Calculated properties

1. VPd5As (P4/mmm), Sn substituting for As, 1 in 4: PBEsol+DMFT largest lasting moment of a d shell in the paramagnet 2.283 μB, largest instantaneous moment of a d shell 2.710 μB
2. tetragonal Pt$_4$Au$_5$ (110) (I4/mmm), slab thickness = 18.1 Å: r2SCAN+D3(BJ)-ATM+SOC work function 5.62 eV
3. Ga3BNP3 (Amm2), neutral Ga vacancy (next to 1 N), 32-atom cell, from the pure elements: DFT-r2SCAN formation energy 3.69 eV
4. monoclinic In$_2$AlP$_3$ (C2): DFT-PBEsol calculated widest gap near the Fermi level 1.318 eV, calculated gap between filled and empty levels 1.318 eV
5. tetragonal Ti$_2$Ni$_2$CuAl$_5$ (100) (P4/mbm), slab thickness = 17.4 Å: MVS density of states within about 0.2 eV of the Fermi level 0.443 states/eV per atom
6. CaGe2O5 (P-1): r2SCAN0 calculated widest gap near the Fermi level 6.075 eV, calculated gap between filled and empty levels 6.075 eV
7. TaPt2S2Se4 (P3m1), neutral Se vacancy (site 1 of 4), 36-atom cell: rVV10 density of states within about 0.4 eV of the Fermi level 0.387 states/eV per atom
8. monoclinic AgSbSe$_3$ (C2/m): DFT-HSE06 (remark: doubtful: it includes the strain energy of another functional's geometry) formation energy -0.12 eV per atom
9. tetragonal TaNbCrRu (P4mm): DFT-r2SCAN lattice constant a 3.112 Å, lattice constant c 6.263 Å, density 11.69 g/cm³, mean distance to the nearest neighbour 2.681 Å, shortest distance between two atoms 2.663 Å
10. tetragonal Ga$_2$AlNP$_2$ (I$\bar{4}$m2): DFT-HSE06 formation energy -0.39 eV per atom
11. monoclinic Cu$_2$ZrS$_3$ (100) (C2/m), slab thickness = 9.1 Å: r2SCAN+D3(BJ)-ATM surface energy 0.51 J/m²
12. monoclinic Pb$_5$SnTe$_6$ (010) (C2/m), slab thickness = 20.4 Å: BEEF-vdW calculated band gap 0.49 eV
13. chalcopyrite CdGeAs$_2$, Sb dopant on a Ge site (Sb$_\text{Ge}$), 1 of 10 replaced: PET-OMat-S (machine-learned potential) substitution energy 0.69 eV
14. orthorhombic ordered Hf$_{0.75}$Ti$_{0.25}$Au (Fmm2): DFT-HSE06 net magnetic moment 0.28 μB per atom
15. rhombohedral MgCN$_2$ (R$\bar{3}$m): TPSSh calculated widest gap near the Fermi level 4.822 eV, calculated gap between filled and empty levels 4.822 eV
16. hexagonal KCuSe (P6$_3$/mmc), As dopant on a Se site (As$_\text{Se}$), 1 of 8 replaced: AM05 (remark: doubtful: it includes the strain energy of another functional's geometry) substitution energy 1.28 eV
17. tetragonal YAu$_2$GaAl (P4/nmm), neutral vacant Ga site (Va$_\text{Ga}$), 30-atom cell, chemical potentials of the pure elements: r2SCAN-L (remark: doubtful: it includes the strain energy of another functional's geometry) formation energy 1.05 eV
18. Sn2GeTe4 (P-1), Al substituting for Sn, 1 in 10: DFT-r2SCAN density of states within about 0.4 eV of the Fermi level 0.345 states/eV per atom
19. YCo2Ge2 (Cmme), Zn substituting for Co (5-fold site), 1 in 12: DFT-PBEsol substitution energy 0.40 eV
20. TaNbSn (I4mm), neutral Nb-on-Ta antisite, 27-atom cell: DFT-HSE06 density of states within about 0.4 eV of the Fermi level 0.347 states/eV per atom
21. monoclinic IrNiSe$_4$ (C2/m), nanosheet, 1-layer slab: HSEsol calculated band gap 0.00 eV
22. Hf2S3, (010) film, about 11 Å thick, with Te for the outermost S: DFT (LDA) work function 4.35 eV
23. rhombohedral Mg$_2$Y$_3$CrS$_8$ (R$\bar{3}$m), neutral interstitial H (H$_\text{i}$), 28-atom cell, chemical potentials of the pure elements: SevenNet-l3i5 (machine-learned potential) formation energy 0.55 eV
24. cubic ScAgZn$_2$ (Fm$\bar{3}$m), neutral vacant Ag site (Va$_\text{Ag}$), 32-atom cell, chemical potentials of the pure elements: r2SCAN-L (remark: doubtful: it includes the strain energy of another functional's geometry) formation energy 1.63 eV
25. FePd6Zn5 (C2/m), (100) surface, 13.0 Å film: optB88-vdW net magnetic moment 0.29 μB per atom
26. SrPt4Ga2Al (R-3m), Na substituting for Sr, 1 in 4: DFT-r2SCAN lattice constant a 4.282 Å, lattice constant c 27.23 Å, mean distance from the doped site to its 14 nearest neighbours 3.404 Å, change in volume per atom -1.055 %
27. YTiNbIr2 (I-4m2): DFT-r2SCAN formation energy -0.81 eV per atom
28. BaV2O6 (C2/m): DFT-r2SCAN formation energy -2.77 eV per atom [measured: BaV2O6 (C222): formation enthalpy = -2282 kJ/mol, or -2.6279 eV/atom (298 K)]
29. monoclinic RbCrI$_3$ (C2/m): DFT-r2SCAN largest spin moment on one atom 3.846 μB
30. orthorhombic Rh$_3$Ga (Pmmn): PET-OMat-S (machine-learned potential) formation energy -0.28 eV per atom
31. ZrTiSi, (001) slab, around 7 Å in thickness, indices relative to the ordered structure's axes, outermost Zr exchanged for Nb: DFT-PBEsol work function 4.10 eV
32. monoclinic Zr$_4$Pt$_4$SnGeSi$_2$ (Pm): MACE-MPA-0 (machine-learned potential) shear modulus (Hill average) 57.72 GPa, Young's modulus (Hill average) 155.0 GPa, highest zone-centre vibration of the computed cell 288.4 cm⁻¹, energy of mixing from Zr2Pt2GeSi and Zr2Pt2SnSi in the R3m structure 7.240 meV/atom, Poisson's ratio (Hill average) 0.343, longitudinal speed of sound in a polycrystal 5.003 km/s